Computed values

SiO$_{2}$/Si$_{0.75}$Ge$_{0.25}$(110) strained to Si, Si dangling bond (backed by three Si, a centre of the Pb family) near the interface, 0.8 Å into the Si0.75Ge0.25 from interface 2 by HSE06 (remark: one site in one model) => net magnetic moment (spin only) in charge state -1 0.00 Bohr magnetons, nearest-neighbour distance of the Si atom (Si–Si), q = -1 2.332 Å, IAO charge of the Si atom, charge state -1 -0.33 e
gaseous Rh(hfac)(CO)⁺, doublet, cation of: carbonyl(hexafluoroacetylacetonato)rhodium by ωB97X-D3(BJ) => E$_{ZPE}$ 2.099 eV